According to MACE-MPA-0 (machine-learned potential), V substituting for Nb (4-fold site) in Nb2W2S5Te3 (Pm) (1 in 4) (remark: doubtful: it includes the strain energy of another functional's geometry) has a substitution energy of 0.6 eV.